NaPd2H2 [P-3m1], temperature: 300
functional: PET-MAD, anharmonic (SCPH) (on a structure that the potential relaxed and DFT didn't)
lowest static phonon frequency in the supercell at 300 K (SCPH, machine-learned potential): 33 cm^-1
static frequency of the softest cell-doubling mode at 300 K (SCPH, machine-learned potential): 33 cm^-1
anharmonicity measure σ^A at 300 K (SCPH, MLIP): 0.53
vibrational free energy at 300 K from SCPH with a machine-learned potential: 34.6 meV per atom
temperature above which the structure is dynamically stable by SCPH with a machine-learning interatomic potential: 0.0 K

BiMoI4Br2 [C2], temperature: 300
functional: PET-OMat, anharmonic (SCPH), on a structure that the potential relaxed and DFT didn't
lowest static phonon frequency in the supercell at 300 K (SCPH, machine-learned potential): 6 cm^-1
static frequency of the softest cell-doubling mode at 300 K (SCPH, machine-learned potential): 6 cm^-1
static frequency of the lowest Γ-point optical phonon, if polar, at 300 K from SCPH with a machine-learned potential: 17 cm^-1
anharmonicity score σ^A with quantum zero-point fluctuations at 300 K from SCPH using an MLIP: 0.28
vibrational free energy at 300 K from SCPH with a machine-learned potential: -80.3 meV per atom